Computed values

optB88-vdW run on KNa2NiO2 [I4/mmm], Mn substituting for Ni, 1 in 5 finished: electronic density of states near the Fermi level (within about 0.4 eV) = 0.391 states/eV per atom, near-EF spin polarization = -93.14 %, total spin moment per cell = 7.998 μB, largest local magnetic moment (spin contribution) = 3.678 μB
SCAN+rVV10 run on AlFeMnMoV [R3m], neutral vanadium on the Al site, simulation box of 35 atoms finished: electronic density of states near the Fermi level (within about 0.4 eV) = 0.599 states/eV per atom
r2SCAN run on Ba₅InPt₂ [Fmmm], neutral V_Ba defect (14-fold site), simulation box of 32 atoms finished: electronic density of states near the Fermi level (within about 0.4 eV) = 0.681 states/eV per atom
HSE06 run on ZrIr2Pt [P4/mmm] finished: electronic density of states near the Fermi level (within about 0.4 eV) = 0.351 states/eV per atom
WC run on Au₃SrZn₂ [P6/mmm], Al_Zn defect, 1 out of 12 finished: electronic density of states near the Fermi level (within about 0.4 eV) = 0.386 states/eV per atom
rev-vdW-DF2 run on Ag₂Au₃Ba₃ [P2₁/m] finished: electronic density of states near the Fermi level (within about 0.4 eV) = 0.439 states/eV per atom
optPBE-vdW run on Ta3Nb2CrC6 [P3m1], Ni substituting for Cr, 1 in 4 finished: electronic density of states near the Fermi level (within about 0.4 eV) = 0.408 states/eV per atom, near-EF spin polarization = -2.03 %, largest local magnetic moment (spin contribution) = 1.970 μB
HSE06 run on V₁₅W [Cmmm] (remark: doubtful: it relaxed to a cell whose proportions differ from the given one's by over 8%) finished: electronic density of states near the Fermi level (within about 0.4 eV) = 1.057 states/eV per atom
HSE06 run on Mo6AgSe8 [R-3], neutral Ag-on-Se antisite (next to 1 Ag and 3 Mo), 30-atom cell finished: electronic density of states near the Fermi level (within about 0.4 eV) = 0.422 states/eV per atom
HSE06 run on N₄Ti₂Zr [Cmcm], Sb_Ti defect, 12.5% Sb doping finished: electronic density of states near the Fermi level (within about 0.4 eV) = 0.056 states/eV per atom
r²SCAN+rVV10 run on Ag₅InZn [P4/mmm], Si_In defect, 1 out of 4 finished: electronic density of states near the Fermi level (within about 0.4 eV) = 0.316 states/eV per atom
HSE06 run on Ta3Nb5P8 [Cm], Bi substituting for P (site 4 of 8), 1 in 16 finished: electronic density of states near the Fermi level (within about 0.4 eV) = 0.149 states/eV per atom
r2SCAN run on Al₃InSc₂Te₈ [C2/m] finished: electronic density of states near the Fermi level (within about 0.4 eV) = 0.366 states/eV per atom, mixing energy relative to ScIn₂Te₄ and ScAl₂Te₄ in the Imma structure = 0.807 meV per atom
HSE06 run on AuRh₃Y₄ [P4/mmm], neutral Y_Rh defect (site 2 of 2), simulation box of 32 atoms finished: electronic density of states near the Fermi level (within about 0.4 eV) = 0.477 states/eV per atom
PBEsol run on MgMoPd₆ [P4/mmm], neutral V_Mg defect, simulation box of 32 atoms finished: electronic density of states near the Fermi level (within about 0.4 eV) = 0.701 states/eV per atom
r²SCAN+SOC run on Ca₅Ga₃ [Fmmm] finished: electronic density of states near the Fermi level (within about 0.4 eV) = 0.740 states/eV per atom
LDA run on B₂Ni₂PdRu [Fmm2] (remark: doubtful: the average over energy may be far from the value at the Fermi level itself, and can even change the other way) finished: electronic density of states near the Fermi level (within about 0.4 eV) = 0.717 states/eV per atom
SCAN+rVV10 run on Ir₃Mg₂Zr [P2/m] finished: electronic density of states near the Fermi level (within about 0.4 eV) = 0.303 states/eV per atom
HSEsol run on AsO₆PbPt [P312] finished: electronic density of states near the Fermi level (within about 0.4 eV) = 0.229 states/eV per atom
AM05 run on CSi₇ [Pm], Mg_Si defect (site 2 of 7), 1 out of 28 finished: electronic density of states near the Fermi level (within about 0.4 eV) = 0.141 states/eV per atom
HSE06 run on Fe₂Ge₃Mn₃ [P6₃/mcm] finished: electronic density of states near the Fermi level (within about 0.4 eV) = 0.269 states/eV per atom, near-EF spin polarization = -27.08 %, largest local magnetic moment (spin contribution) = 3.689 μB
vdW-DF-cx run on Ba₂Ir₂OS₃ [Pm] finished: electronic density of states near the Fermi level (within about 0.4 eV) = 0.437 states/eV per atom
N12 run on Nb₂Se₆W [C2/m] finished: electronic density of states near the Fermi level (within about 0.4 eV) = 0.359 states/eV per atom
optB86b-vdW run on CuPd₁₂Sn₃ [P4/mmm] finished: electronic density of states near the Fermi level (within about 0.4 eV) = 0.711 states/eV per atom